First-principles data

Calculations on a Ga atom (bonded to 4 O; 3.09 Å from the defect) at an O vacancy holding two H (charge 0; as two H on metals; the missing O was bonded to 3 In and 1 Ga; nearest metals Ga at 1.9 Å, In at 2.3 Å, In at 2.4 Å, In at 2.8 Å and In at 3.6 Å) in amorphous InGaZnO4 of low density (5.53 g/cm³) with DFT (r2SCAN) (remark: such values missed their lab check; a learned potential made the glass; includes a lasting rearrangement of the glass) yield a ⁷¹Ga quadrupolar coupling constant C_Q of 24.9 MHz and an asymmetry parameter of the nuclear quadrupole interaction of 0.12.